Computed values

Q: What does LDA give for Pb replacing Y (Pb_Y) in fergusonite NbO₄Y (1 in 4) (remark: doubtful: it includes the strain energy of another functional's geometry)?
A: The energy of substitution is 8.17 eV.

Q: What does r2SCAN give for BiSc₅ (space group No. 65)?
A: The lattice parameter a is 4.453 Å, the lattice parameter b is 14.40 Å, the c-axis lattice parameter is 4.539 Å, the mass density is 4.951 g/cm³, the mean nearest-neighbour (NN) spacing is 3.161 Å and the smallest interatomic separation is 3.121 Å.

Task: estimate the GAM result for the (010) facet of Cs₂Pb₂STe₂ (space group No. 12) (5.2 Å film).
Answer: valence band maximum below the vacuum level 3.33 eV

Task: estimate the mBEEF result for Br replacing S (Br_S) (site 3 of 3) in AlLa₃MgS₇ (space group No. 173) (1 in 14) (remark: doubtful: the moment doesn't fit the electron count, so bands are partly filled on this k-mesh).
Answer: total spin magnetic moment of the cell 0.559 μB and largest single-site spin moment (m_max) 0.099 μB

Task: estimate the PBEsol result for a film, in (110) orientation, of AuMgPdZn (about 13 Å thick).
Answer: WF 4.41 eV

Q: What does PBEsol+DMFT give for Sb substituting for Ge in Sr2MnGe2OS6 (space group P-421m) (1 in 8) (remark: not the ground state)?
A: The maximum dynamically screened moment of a d shell in the paramagnetic state is 4.780 μB and the largest instantaneous d-shell moment m_inst is 4.804 μB.

Task: estimate the r²SCAN+SOC result for Rh₃TiZr₂ (space group No. 71).
Answer: near-Fermi-level density of states (DOS, window half-width ≈ 0.2 eV) 0.437 states/eV per atom

Q: What does BEEF-vdW give for Ga substituting for Ge (site 2 of 2) in CdZnGe2As4 (space group I-4) (1 in 8)?
A: The energy of substitution is -0.15 eV.

Task: estimate the PET-OMat-S (machine-learned potential) result for Bi replacing Te (Bi_Te) in a sheet of Ag₂I₆Te (1 in 4).
Answer: energy of substitution -1.13 eV

Task: estimate the PBEsol result for a film, in (100) orientation, of Nb₈Ta (about 10 Å thick, with Hf for the outermost Nb).
Answer: mean nearest-neighbour (NN) spacing 2.823 Å, thickness t measured between outermost atomic centres 8.250 Å and minimum distance d_min from a substitution site to any atom in the rest of the slab 2.843 Å

Q: What does r2SCAN give for a neutral vacant Co site (Va_Co) in CoNi₂Zn (space group No. 139) (32-atom cell)?
A: The near-Fermi-level density of states (DOS, window half-width ≈ 0.4 eV) is 0.735 states/eV per atom, the spin polarization near the Fermi level is -60.24 %, the total spin magnetic moment of the cell is 19.85 μB and the largest single-site spin moment (m_max) is 1.970 μB.

Q: What does MACE-MPA-0 (machine-learned potential) give for Cl replacing B (Cl_B) in BNi₂ (space group No. 140) (1 in 8)?
A: The energy of substitution is 3.77 eV.

Task: estimate the PBEsol result for a (010) film of TiV6Mo5 (about 13 Å thick ({110} on the underlying cubic axes), with Mn for the outermost V).
Answer: near-Fermi-level density of states (DOS, window half-width ≈ 0.2 eV) 0.905 states/eV per atom and spin polarization near the Fermi level -5.08 %

Q: What does PBEsol give for S substituting for F (2-fold site) in YCoF5 (space group C2/c) (1 in 20)?
A: The energy of substitution is 4.35 eV.

Task: estimate the HSE06 result for the (010) facet of BaBr₂HgO₂Pb (space group No. 8) (4.1 Å film).
Answer: electron affinity (EA) 2.30 eV

Task: estimate the PBEsol result for a neutral Zr-on-Ti antisite in ZrTiGe2Te2 (space group P4mm) (24-atom cell, from the pure elements).
Answer: ΔE_f -0.63 eV

Q: What does HSE06 give for the (110) surface of Zn2SeTe (space group I-42d) (14.5 Å film)?
A: The mean nearest-neighbour (NN) spacing is 2.492 Å, the separation of the film's two opposite outermost atomic planes is 13.05 Å and the smallest interatomic separation is 2.390 Å.

Task: estimate the LDA result for diamond-cubic Ge.
Answer: K_0 71 GPa
Experiment gives it a bulk modulus of 77 GPa (experimental reference value).

Task: estimate the r2SCAN result for Ga replacing Sn (Ga_Sn) (site 1 of 2) in InLa₁₂Sn₃ (space group No. 123) (1 in 6).
Answer: energy of substitution 0.94 eV

Task: estimate the r²SCAN+D3(BJ)-ATM result for neutral antisite Cs on the K sublattice (Cs_K) in CsF₅K₂Pd (space group No. 127) (36-atom cell).
Answer: computed widest DOS gap near the Fermi level E_F 2.769 eV and computed occupied-unoccupied gap 2.769 eV

Task: estimate the HSE06 result for a neutral vacant N site (Va_N) (site 2 of 2) in MnN₃Sr₃ (space group No. 63) (28-atom cell).
Answer: computed widest DOS gap near the Fermi level E_F 0.538 eV, computed occupied-unoccupied gap 0.513 eV, total spin magnetic moment of the cell 1 μB and largest single-site spin moment (m_max) 3.123 μB

Task: estimate the r2SCAN result for As substituting for O (1-fold site) in a sheet of ZrW2O8 (1 in 24) (remark: doubtful).
Answer: electron affinity (EA) 6.05 eV

Task: estimate the HISS result for a neutral vacant Te site (Va_Te) (next to 3 Zr) in a sheet of Te₆VZr₂ (27-atom cell).
Answer: largest single-site spin moment (m_max) 2.040 μB

Task: estimate the r2SCAN result for the (110) facet of Cu₄NiRh (space group No. 123) (7.3 Å film) (remark: doubtful).
Answer: near-Fermi-level density of states (DOS, window half-width ≈ 0.2 eV) 0.937 states/eV per atom

Q: What does PBEsol give for a neutral vacant S site (Va_S) in SZr₂ (space group No. 194) (24-atom cell)?
A: The near-Fermi-level density of states (DOS, window half-width ≈ 0.4 eV) is 0.651 states/eV per atom.

Task: estimate the PBEsol result for AgHfNb (space group No. 129) (remark: without LO-TO splitting).
Answer: highest-frequency Γ mode without LO–TO splitting 234 1/cm

Q: What does optPBE-vdW give for Ni₂Si₂Zr (space group No. 139)?
A: The near-Fermi-level density of states (DOS, window half-width ≈ 0.4 eV) is 0.622 states/eV per atom.

Q: What does HSE06 give for K₃O₉PbTa₂ (space group No. 164)?
A: The near-Fermi-level density of states (DOS, window half-width ≈ 0.4 eV) is 0.387 states/eV per atom.

Task: estimate the r2SCAN result for Zn replacing Bi (Zn_Bi) in Bi₂O₅Sr₂ (space group No. 14) (1 in 8).
Answer: lattice parameter a 7.254 Å, lattice parameter b 7.060 Å, c-axis lattice parameter 6.066 Å, average of the 4 shortest interatomic distances from the doping site 1.989 Å and volume change per atom -1.470 %

Task: estimate the r2SCAN result for the (112̄0) facet of N₂Zr₃ (space group No. 160) (8.0 Å film).
Answer: near-Fermi-level density of states (DOS, window half-width ≈ 0.2 eV) 0.661 states/eV per atom

Q: What does PBEsol give for neutral interstitial He (Heᵢ) in orthorhombic CaH₂ (24-atom cell, Ca-rich)?
A: The ΔE_f is 1.41 eV.

Task: estimate the BLYP result for a neutral vacant Ca site (Va_Ca) (site 1 of 2) in As₅Ca₈Se (space group No. 82) (28-atom cell, from the pure elements) (remark: doubtful: it includes the strain energy of another functional's geometry).
Answer: ΔE_f 3.18 eV